First-principles data

Formula; Symmetry; System; Method; Remark; Formation energy [eV]
CaAu6Zn6; #191; neutral Zn_Au (14-fold site), relative to the pure elements, supercell of 39 atoms; r²SCAN+SOC; doubtful: it includes the strain energy of another functional's geometry; 0.4
Zr2Mo3Si4; P21/c; neutral Mo vacancy (14-fold site), 36-atom cell, from the pure elements; DFT-HSE06; doubtful: it includes the strain energy of another functional's geometry; 1.9
TiRuAl2; F-43m; neutral Ti-on-Ru antisite, 32-atom cell, from the pure elements; DFT (LDA); doubtful: it includes the strain energy of another functional's geometry; 2.4
La3Sb2S; #164; neutral V_S, relative to the pure elements, supercell of 24 atoms; SCAN; doubtful: it includes the strain energy of another functional's geometry; 5.3